Simulation summary

[DD-RSH-CAM] hexagonal KAg5S3 (space group No. 190), Vac_S, 6h site at (0.09, 0.87, 0.25) (remark: further charges may be stable): transition level ε(2+/+) measured from the VBM = 0.04 eV, transition level ε(2+/+) measured down from the CBM = 1.77 eV, transition level ε(+/0) measured from the VBM = 0.62 eV, transition level ε(+/0) measured down from the CBM = 1.19 eV
[r2SCAN] monoclinic Zn3In2O6(001) slab (space group No. 11), outermost layer 3 O, subsurface 3 Zn: mean in-plane tensile surface stress = 3.0 N/m
[r2SCAN] monoclinic Ba2Cu2Cd2S5(001) slab (space group No. 12), outermost layer a half layer of S, subsurface S and Ba: calculated surface bandgap E_g = 1.49 eV
[r2SCAN] monoclinic strontium zinc tungstate (space group No. 14), hole trapped by its own lattice distortion (remark: The perfect crystal gains by a distortion that a defect or a carrier set off in another calculation, so it is probably unstable at 0 K, and these numbers are for the undistorted form): trapping energy E_trap = 0.48 eV, level position above the VBM = 1.76 eV, distortion energy E_dist = 1.28 eV
[r2SCAN with HSE06 band edges] hexagonal gallium iodate (space group No. 173), Vac_Ga, at the chemical potentials of the host's decomposition phases (remark: further charges may be stable): ΔE_f(q = +3) with the Fermi energy at the VBM = 0.79 eV, ΔE_f(q = +2) with the Fermi energy at the VBM = 0.83 eV, ΔE_f(q = +1) with the Fermi energy at the VBM = 0.56 eV, ΔE_f(q = 0) with the Fermi energy at the VBM = 2.67 eV, ΔE_f(q = -1) with the Fermi energy at the VBM = 5.28 eV, ΔE_f(q = -3) with the Fermi energy at the VBM = 10.34 eV
[HSE06] PbBiVO5 (space group C2/m), (110) surface, ending in Bi over O, from the bulk band edges: ionisation energy = 5.9 eV
[r2SCAN] VPt (space group P4/mmm), (101) surface, ending in VPt over VPt: outward displacement of the outermost Pt atoms relative to the slab centre = -0.03 Å, outward displacement of the outermost V atoms relative to the slab centre = -0.01 Å
[HSE06] orthorhombic calcium scandate (space group No. 63), Ca_i (remark: further charges may be stable): transition level ε(2+/+) measured from the VBM = 4.37 eV, transition level ε(2+/+) measured down from the CBM = 0.12 eV, transition level ε(+/0) measured from the VBM = 4.46 eV, transition level ε(+/0) measured down from the CBM = 0.03 eV
[r2SCAN] CuBxFe1−xS2 (x = 0.25) (space group No. 122), substitutionally disordered alloy: average volume per atom = 17 Å3/atom
[r2SCAN+rVV10] monoclinic La6AsTe3S2(131) slab (space group No. 12), outermost layer 3 La, subsurface AsTe3S2: mean in-plane tensile surface stress = 1.1 N/m
[HSE06] monoclinic barium hexathiohypodiphosphate(100) slab (space group No. 14), outermost layer S, subsurface S and Ba, from the bulk band edges: electron affinity = 1.9 eV
[r2SCAN+rVV10] hexagonal Y6FeSb2(11-20) slab (space group No. 189), outermost layer 2 Y, subsurface FeSb2: work function φ = 3.1 eV